DFT results

crystal & space group & system & functional & remark & surface energy [J/m²] \\
\hline
tetragonal Sr$_{3}$Ni$_{2}$H$_{9}$ (105) & No. 139 & - & DFT-r2SCAN & - & 0.7 \\
tetragonal LiYAsH (102) & No. 129 & - & r2SCAN+rVV10 & - & 1.1 \\
hexagonal ZrCuGa (0001) & No. 194 & - & DFT-r2SCAN & - & 1.9 \\
NaRhTe2 & P-3m1 & (0001) surface & DFT-r2SCAN & - & 0.4 \\
orthorhombic Ba$_{2}$GeS$_{4}$ (001) & No. 62 & - & r2SCAN+rVV10 & - & 0.3 \\
NiAs-type PtBi (20$\bar{2}$1) & - & - & DFT-r2SCAN & - & 0.8 \\
wakefieldite (YVO$_{4}$) & - & (100) face & DFT-r2SCAN & - & 0.6 \\
cubic ZrCd$_{7}$ (211) & No. 225 & - & DFT-r2SCAN & - & 0.9 \\
infinite-layer CaCuO$_{2}$ (112) & - & - & DFT-r2SCAN & may be polar & 1.8 \\
cubic NaAu$_{3}$O$_{4}$ (210) & No. 223 & - & DFT-r2SCAN & - & 0.7 \\
Ti3SbN & Pm-3m & (100) surface & DFT-r2SCAN & - & 1.2 \\
hexagonal Ti$_{10}$Sn$_{3}$Sb$_{3}$ (0001) & No. 189 & - & DFT-PBEsol & - & 1.5 \\
orthorhombic EuPdHg$_{2}$ (130) & No. 63 & - & r2SCAN+rVV10 & - & 1.0 \\
CdSnSb2 & I-42d & (213) surface & r2SCAN+rVV10 & - & 0.6 \\
rhombohedral Sr$_{3}$(AsO$_{4}$)$_{2}$ (0001) & No. 166 & - & r2SCAN+rVV10 & - & 0.9 \\
wolframite-type NiMoO$_{4}$ (120) & - & - & r2SCAN+U & - & 0.9 \\
Fe5Ge & P-3m1 & (01-12) surface & DFT-r2SCAN & - & 2.1 \\
monoclinic Rb$_{2}$Lu$_{4}$Cu$_{4}$S$_{9}$ (001) & No. 12 & terminated at a different atomic plane & DFT-r2SCAN & - & 0.5 \\
tetragonal RuIn$_{3}$ (111) & No. 136 & - & DFT-r2SCAN & may be polar & 1.1 \\
PtIn & C2/m & (31-3) surface & DFT-r2SCAN & - & 1.1 \\
Rb3DyO3 & C2/m & (11-1) surface & r2SCAN+rVV10 & - & 0.4 \\
cubic Y$_{12}$Ni$_{6}$Pb (110) & No. 204 & alternative slab cut, spin polarization off & DFT-PBEsol & - & 1.2 \\
alpha-GeSe (001) & No. 62 & - & r2SCAN+rVV10 & - & 0.3 \\
orthorhombic Zn$_{2}$VO$_{4}$ (001) & No. 74 & - & DFT-r2SCAN & - & 0.7 \\
Ho4InS2 & Cmcm & (131) surface & r2SCAN+rVV10 & - & 1.2 \\
orthorhombic TmVO$_{3}$ (121) & No. 62 & - & DFT-r2SCAN & - & 1.5 \\
monoclinic CuGaTeS (20$\bar{1}$) & No. 9 & - & r2SCAN+rVV10 & - & 0.6 \\
MgPt2Si2 & P21/m & (301) surface & DFT-r2SCAN & - & 1.1 \\
trigonal FeCo$_{4}$Ga (01$\bar{1}$2) & No. 156 & - & DFT-r2SCAN & - & 2.1 \\
tetragonal Sc$_{2}$FeRh$_{5}$B$_{2}$ (211) & No. 127 & - & DFT-r2SCAN & - & 2.2 \\
α-Hg3S2Cl2 & I213 & (100) surface & r2SCAN+rVV10 & - & 0.4 \\
tetragonal LiAu$_{7}$Al$_{2}$ (100) & No. 139 & - & DFT-r2SCAN & - & 0.9 \\